a shorted capacitor of polar (Pca21) HfO2 (001) between W(110) electrodes (8 cation planes thick, bcc W strained to fit the film, abrupt single-domain model, polarization counted from cubic fluorite, with 1 O removed for each outermost cation at its top interface, polarized toward the top interface) was studied in RPBE on r²SCAN+rVV10 geometries (remark: not checked against measurements; includes any change in the interface's reconstruction), where its energy change from the stoichiometric interface (relative to O2 at 0 K, uncorrected) equals 4.08 eV per O removed.